DFT results

Task: estimate the transition-state theory on HSE06-D3(BJ)//r2SCAN+rVV10 (no better than guessing on published processes) result for the initial uptake of MoOCl4 with no inhibitor on OH-terminated amorphous WO3 (4.1 groups/nm², a model for natively oxidized W) compared to OH-terminated amorphous SiO2 (4.1 groups/nm²) (precursor pressure of 10 Pa) (remark: r2SCAN+rVV10 missed its lab check on sticking probabilities; first steps on ideal surfaces, not a film's selectivity; one patch of a glass that a learned potential made; the slab has a lower form; this approach missed its lab check on selectivity; uptake on oxidised W may be too low).
Answer: decades of uptake selectivity, oxidised W over SiO2, at 250 °C -0.1, decades of uptake selectivity, oxidised W over SiO2, at 400 °C 0.2 and decades of uptake selectivity, oxidised W over SiO2, at 550 °C 0.4